the reaction MoO2Br2* + SiI3* → MoO2Br* + SiBrI3* on Si-terminated tetragonal MoSi2(112) by harmonic transition-state theory on RPBE//rev-vdW-DF2 (remark: further bonds break past the saddle) => log10 k_fwd (s⁻¹ per site, unit coverages) at 200 °C 5.5, log10 k_fwd (s⁻¹ per site, unit coverages) at 300 °C 6.7, log10 k_fwd (s⁻¹ per site, unit coverages) at 400 °C 7.6
*CH₃CH(CH₃)O → *CH₃C(CH₃)O + *H over Cu(111) by r²SCAN+rVV10//rev-vdW-DF2 (remark: not checked against measurements) => surface reaction energy ΔE, each adsorbate in its own cell 0.63 eV
Sc in place of Al paired with a vacancy of N at the 180° domain wall on (10-10) in wurtzite AlN, the zigzag inversion boundary IDB*, charge +1, defect at (0.333, 0.667, 0) and (0.333, 0.667, -0.5) of the non-polar parent's cell, one defect per 93 Å² of wall, wall moving held flat by HSE06 on r²SCAN+rVV10 geometries (remark: not checked against measurements) => intrinsic domain-wall motion barrier (no defect) for the same wall area 3.071 eV
hydrogen-covered silicon (001)-2×1 surface with a single subsurface phosphorus atom immediately under the reacting site, reaction SiH2(g) + H* → SiH3* (insertion in a surface bond) at a surface Si atom, 2.36 nm² supercell by rev-vdW-DF2//r²SCAN+rVV10 (remark: not checked against measurements; a structure isn't fully relaxed) => reaction energy with the separated reactants as the zero of energy, to the product -2.74 eV
(111) surface of iridium with 25% of its fcc hollows occupied by oxygen in a 2×2 superstructure, C atom (in C10H28N5Ta; bonded to N, and to 3 Ir of the surface) of reacted Ta(NMe2)5 (split into C10H28N5Ta (on Ir and O) and 2 × H (on Ir)), adsorbed at an areal density of 0.98/nm² by r²SCAN+rVV10 (remark: other products may be lower) => bonded C–N distance 1.32 Å, closest C–Ir contact distance to the surface 2.02 Å, maximum C–Ir bond distance to the substrate 2.09 Å, vertical distance above the highest heavy atom of the adsorbate-free surface 0.3 Å
wz-GaN:Mg,Nb with 25% Mg and 12.5% Nb as percentages of all cation sites, fully relaxed, single Ga₃₀Mg₁₂Nb₆N₄₈ SQS by DFT (LDA) (remark: not checked against measurements) => c-axis longitudinal speed of sound under open-circuit conditions 7.16 km s⁻¹
clean NiAl(110) surface, surface Al atom (bonded to 6 Ni and 2 Al, and to C of the adsorbate; 0.2 Å above the adsorbate-free surface's top heavy atom) beside intact adsorbed CF3, adsorbed at an areal density of 1.08/nm² by r²SCAN ΔSCF on r²SCAN+rVV10 geometries (remark: its lab check passed, but had no case like this; its calibration, in a metal, may not carry over; at best metastable, as a reacted form is lower) => Al 2p3/2 core-level binding energy (CLBE, Fermi-level reference, aligned to one measured peak) 72.25 eV
freestanding (011)-oriented ZrO₂ thin film 8 cation layers thick, cut from the ferroelectric orthorhombic Pca2_1 phase, polar c direction, ε∥ = +1.5% (biaxial), both faces bare, their signs taken from the polarization as cut by PBEsol on r²SCAN+rVV10 geometries (remark: not checked against measurements; the film left that phase as it relaxed, and what it became depends on the search) => (E_slab − N·E_bulk)/(2A), with E_bulk at the same strain as the slab 1.199 J m⁻², ΔE vs. unstrained bulk m-phase (P21/c) 438.1 meV per cation, vacuum level (VL) offset of the +P face with respect to the −P face 0.01 eV